DFT results

[DFT (r2SCAN)] BaMgPtGe₂ (I4̄m2), (100) surface, 4.4-Å-thick slab: workfunction = 2.65 eV
[DFT (r2SCAN)] Co₃Pd (I4/mmm), (100) surface, 5.4-Å-thick slab: workfunction = 4.53 eV
[vdW-DF] Sc₄Rh₅In (P4/mmm), (110) surface, 9.1-Å-thick slab: workfunction = 3.71 eV
[WC] BaMgAu (P4/nmm), (101) surface, 15.9-Å-thick slab: workfunction = 3.31 eV
[r2SCAN+SOC] PdAu₁₂In₆ (R3̄), (0001) surface, 8.0-Å-thick slab: workfunction = 4.58 eV
[SOGGA] TaCoNiSi₃ (R3m), (112̄0) surface, 3.9-Å-thick slab: workfunction = 4.48 eV
[HISS] MoP₂ (Cmc2₁), (100) surface, 7.8-Å-thick slab: workfunction = 4.12 eV
[BEEF-vdW] RuNi₂Cu₂Al₅, (110) film, with a thickness of about 8 Å, orientation given in the ordered crystal's own axes: workfunction = 4.90 eV
[hybrid DFT (HSE06)] SrPd2Al (Pmmn), (100) surface, 8.6 Å film: workfunction = 3.37 eV
[DFT (r2SCAN)] TiNbSi₄ (C2/m), (100) surface, 6.8-Å-thick slab: workfunction = 4.34 eV
[DFT (r2SCAN)] Sc4Ru3Fe (I4/mmm), (100) surface, 6.7 Å film: workfunction = 4.16 eV
[HSEsol] In5Al (Cmmm), (010) surface, 13.2 Å film: workfunction = 4.27 eV
[SG4] La₂NiAgZn (P2₁/m), (001) surface, 13.8-Å-thick slab: workfunction = 2.82 eV
[hybrid DFT (HSE06)] Sc₂PTe₂, Cl on the Te site in a sheet, 12.5% Cl-doped: workfunction = 5.76 eV
[DFT (PBEsol)] GeSi6C (R3m), (11-20) surface, 7.4 Å film: workfunction = 4.94 eV
[DFT-LDA] YNiCuZn (R3m), (112̄0) surface, 4.1-Å-thick slab: workfunction = 4.24 eV
[DFT-LDA] MoPt2-type WPt₂, (010) surface, 9.9-Å-thick slab: workfunction = 5.45 eV
[DFT (r2SCAN)] La₆AgGa (I4/mmm), (100) surface, 5.3-Å-thick slab: workfunction = 2.91 eV
[BEEF-vdW] Ni₂CuGe₄ (R3̄m), (101̄1) surface, 9.8-Å-thick slab: workfunction = 4.79 eV
[DFT (r2SCAN)] NbCo₆Al₅ (Cmmm), (010) surface, 6.1-Å-thick slab (remark: doubtful): workfunction = 4.80 eV
[DFT (PBEsol)] Hf2ZnC (Cmcm), (001) surface, 4.5 Å film: workfunction = 3.55 eV
[DFT (r2SCAN)] LaIrIn₄ (Pmma), (001) surface, 7.4-Å-thick slab: workfunction = 3.47 eV
[DFT (r2SCAN)] Mg2Ga (P-62m), (10-10) surface, 13.4 Å film: workfunction = 3.91 eV
[DFT-LDA] Ta₂Ni₃Al (P6₃/mmc), (101̄0) surface, 12.6-Å-thick slab: workfunction = 4.11 eV